First-principles data

crystal & space group & functional & remark & formation enthalpy [eV/atom] \\
\hline
Pt$_{2}$Te$_{2}$SeS & Pm & GGA-PBEsol & doubtful: it relaxed to a cell whose proportions differ from the given one's by over 8% & -0.4 \\
Ce2O2Se & P-3m1 & SOGGA & - & -2.9 \\
Y$_{5}$SbP$_{4}$ & Immm & DFT-LDA & doubtful: it includes the strain energy of another functional's geometry & -1.6 \\
Ti$_{3}$TaN & Pm$\bar{3}$m & vdW-DF-cx & - & -0.9 \\